Simulation summary

r2SCAN+U run on VP₂O₆ (C2/c) finished: shear modulus = 54.9 GPa, elastic modulus = 137 GPa
r2SCAN+rVV10 run on BiTaO4 (Pnna) finished: maximum directional lattice thermal conductivity at room temperature from the Boltzmann transport equation with r2SCAN = 4.03 W/mK